{"compound": "orthorhombic Ni4Pd", "space_group": "No. 71", "method": "r2SCAN + spin-orbit coupling", "orbital magnetic moment of palladium with spins along the b axis [μB]": 0.026, "orbital contribution to the Pd magnetic moment with spins oriented along the c axis [μB]": 0.026}
{"compound": "rhombohedral CaBi2PdO6", "space_group": "No. 146", "method": "r²SCAN", "u_rms,∥c(O, 298 K) [Å]": 0.101, "√⟨u_⊥c²⟩ of O at 298 K [Å]": 0.101}